Calculated properties

Task: estimate the HSE06 result for substitutional Zn on the Cd site (site 3 of 4) in Cd4Hg3Te7 (C2) (substitution level 1/8) (remark: doubtful: it includes the strain energy of another functional's geometry).
Answer: substitution energy E_sub 0.03 eV

Task: estimate the MACE-MPA-0 (machine-learned potential) result for substitutional Ba on the La site in CaLa2CoBi (P2/m) (substitution level 1/12).
Answer: substitution energy E_sub 0.74 eV

Task: estimate the r2SCAN+rVV10 result for substitutional In on the Sn site (site 2 of 2) in Sn3Ge2Se10 (P-3m1) (substitution level 1/9) (remark: doubtful: it includes the strain energy of another functional's geometry).
Answer: substitution energy E_sub 0.44 eV

Task: estimate the MACE-MPA-0 (machine-learned potential) result for Se substituting for Te (next to 3 Hg and 1 Mg) in MgHg2STe2 (Cm) (1 in 12).
Answer: substitution energy E_sub -0.16 eV

Q: What does PET-OMat-S (machine-learned potential) give for substitutional I on the Te site (site 3 of 3) in ZrMoSeTe3 (P3m1) (substitution level 1/12) (remark: doubtful: it includes the strain energy of another functional's geometry)?
A: The substitution energy E_sub is -0.54 eV.

Q: What does rVV10 give for substitutional Cl on the Se site (site 2 of 3) in ZrPt2S3Se3 (P3m1) (substitution level 1/12)?
A: The substitution energy E_sub is 0.35 eV.

Q: What does PET-OMAD-S (machine-learned potential) give for Pd substituting for Ru in VRuCoSi3 (R3m) (1 in 4)?
A: The substitution energy E_sub is -0.03 eV.

Q: What does HSE06 give for substitutional Sn on the Bi site in Na2Li2CaBi2 (R-3m) (substitution level 1/8)?
A: The substitution energy E_sub is 1.46 eV.